{"formula": "Cs2SnGeBr6", "sg": "Cm, No. 8", "xc": "r2SCAN+rVV10", "net spin moment [μB per atom]": 0.00}
{"formula": "SmOCl", "sg": "R-3m, No. 166", "xc": "r2SCAN+rVV10", "remark": "4f moments left out", "net spin moment [μB per atom]": 0.00}
{"formula": "Sn2TeBr2", "sg": "R-3m, No. 166", "xc": "HSE06+D3", "net spin moment [μB per atom]": 0.00}
{"formula": "marcasite-type FeSe2", "sg": "Pnnm, No. 58", "xc": "r2SCAN", "net spin moment [μB per atom]": 0.00}
{"formula": "LaRuSi2", "sg": "P2_1/m, No. 11", "xc": "r2SCAN", "net spin moment [μB per atom]": 0.00}
{"formula": "PtInTe", "sg": "F-43m", "xc": "PBEsol", "net spin moment [μB per atom]": 0.00}
{"formula": "InSiTe3", "sg": "R-3, No. 148", "xc": "rev-vdW-DF2", "net spin moment [μB per atom]": 0.00}
{"formula": "Zr4B2SbTe", "sg": "P-6m2, No. 187", "xc": "r2SCAN+rVV10", "net spin moment [μB per atom]": 0.00}
{"formula": "SrBiO2Cl", "sg": "Cmcm, No. 63", "xc": "r2SCAN+D3", "net spin moment [μB per atom]": 0.00}
{"formula": "Cd3SnSe5", "sg": "P1, No. 1", "xc": "r2SCAN+rVV10", "net spin moment [μB per atom]": 0.00}
{"formula": "RbTaO2(OH)2", "sg": "Ama2, No. 40", "xc": "r2SCAN", "net spin moment [μB per atom]": 0.00}
{"formula": "Cu5AuS4", "sg": "P-4, No. 81", "xc": "r2SCAN", "net spin moment [μB per atom]": 0.00}
{"formula": "Li3Cu2Al", "sg": "P-3m1", "xc": "r2SCAN", "net spin moment [μB per atom]": 0.00}
{"formula": "SrCaSn", "sg": "P4/nmm", "xc": "r2SCAN+rVV10", "net spin moment [μB per atom]": 0.00}
{"formula": "SrAs2O6", "sg": "P-31m", "xc": "r2SCAN", "net spin moment [μB per atom]": 0.00}
{"formula": "NiP", "sg": "Pbca, No. 61", "xc": "r2SCAN", "net spin moment [μB per atom]": 0.00}